DFT results

Within rev-vdW-DF2, the band of the C-H stretch of CH2 bonded to C and N (mixed with the antisymmetric C-H stretch of CH3 bonded to C; the higher in wavenumber of 2 such; one mode per cell) at the reacting site after the step N-H* + Hf(NEtMe)4 → N-Hf(NEtMe)3* + HNEtMe on α-cristobalite SiO$_{2}$(101) with a surface NH$_{2}$ density of 4.9 nm⁻² (1.6 nm² per periodic cell) (remark: not checked against measurements; one of several forms of this termination; the product may have lower forms) is found to have an IR intensity per cell with the field normal to the surface of 2.9 km/mol.

The band of the Ge-Si stretch of SiH2 bonded to C and Ge (mixed with the motion of the slab's own bonds; one mode per cell) at the reacting site after the step SiH3CH3(g) → SiH2CH3* + H* (at the two atoms of one dimer (bare Si and bare Ge)) on pristine Si(001)(2×1) (2.4 nm² per periodic cell) was studied in r²SCAN+rVV10 (remark: not checked against measurements; this method's intensities are noisy on Si and Ge, and weak ones by twofold or more; the product may have lower forms), where its IR intensity per cell with the field normal to the surface equals 0.1 km/mol.